Calculated properties

C22H24N4O8 (P-1) / r²SCAN+rVV10 / first-neighbor distance r(H–N): 1.03 angstrom / first-neighbor distance r(C–H): 1.08 angstrom / first-neighbor distance r(C–O): 1.22 angstrom / minimum C–C interatomic distance: 1.38 angstrom / first-neighbor distance r(C–N): 1.39 angstrom
TiAg4 (I4/m) / r2SCAN meta-GGA / minimum Ag–Ag interatomic distance: 2.85 angstrom / first-neighbor distance r(Ti–Ag): 2.87 angstrom
CuVSi (Pnma) / r2SCAN meta-GGA / first-neighbor distance r(Cu–Si): 2.29 angstrom / first-neighbor distance r(V–Si): 2.51 angstrom
PrLa3K4Se8 (R-3m) / r²SCAN+rVV10 / first-neighbor distance r(Pr–Se): 3.00 angstrom / first-neighbor distance r(La–Se): 3.02 angstrom / first-neighbor distance r(K–Se): 3.32 angstrom
PbLiRbO2 (C2/m) / r²SCAN+rVV10 / first-neighbor distance r(Li–O): 1.91 angstrom / first-neighbor distance r(Pb–O): 2.14 angstrom / first-neighbor distance r(Rb–O): 2.81 angstrom
Ga3Zn4CuBa2 (P-4m2) / r2SCAN meta-GGA / first-neighbor distance r(Cu–Zn): 2.56 angstrom / first-neighbor distance r(Zn–Ga): 2.56 angstrom / first-neighbor distance r(Ba–Ga): 3.45 angstrom
ordered Ba0.5Sr0.5Zn (P4/mmm) / r2SCAN meta-GGA / first-neighbor distance r(Sr–Zn): 3.36 angstrom / first-neighbor distance r(Ba–Zn): 3.54 angstrom
Mg5In4Sn2 (Pbam) / r2SCAN meta-GGA / first-neighbor distance r(In–Sn): 3.03 angstrom / first-neighbor distance r(Mg–Sn): 3.04 angstrom / first-neighbor distance r(Mg–In): 3.10 angstrom